DFT results

BaN3Br (P21/m) was studied in PBEsol, where its computed band gap Eg equals 3.81 eV. Within PBEsol, a neutral La vacancy in LaZrGe (I4/mmm) (30-atom cell) is found to have an average DOS within approximately ±0.4 eV of the Fermi level of 1.113 states/eV per atom. A neutral Nb vacancy (8-fold site) in Nb8Pd (I4/mmm) (27-atom cell) was studied in HSE06, where its average DOS within approximately ±0.4 eV of the Fermi level equals 0.783 states/eV per atom. A (112̄0) slab of hexagonal Ti₄SiC₂Sb (P6̄m2, hexagonal) (4.7 Å film) was studied in PBEsol, where its E_surf equals 2.24 J m-2. V_Hf⁰ (site 1 of 2) in monoclinic scandium hafnium zirconium nitride ScHf₂ZrN₄ (P2/m, monoclinic) (32-atom cell) was studied in SG4, where its average DOS within approximately ±0.4 eV of the Fermi level equals 0.235 states/eV per atom. Within mBEEF, Vac_V⁰ in monoclinic silver vanadium fluoride AgVF₆ (C2/m, monoclinic) (32-atom cell, from the pure elements) (remark: doubtful: it includes the strain energy of another functional's geometry) is found to have a formation enthalpy of 15.83 eV. Within optB88-vdW, Pb_Se (site 2 of 2) in hexagonal gallium selenide GaSe (P6̄m2, hexagonal) (1 in 16) (remark: doubtful: it includes the strain energy of another functional's geometry) is found to have a substitution energy E_sub of 2.47 eV. V_Ca⁰ in tetragonal calcium platinum zinc silicide CaPt₂ZnSi (P4/nmm, tetragonal) (30-atom cell) was studied in SOGGA, where its average DOS within approximately ±0.4 eV of the Fermi level equals 0.446 states/eV per atom.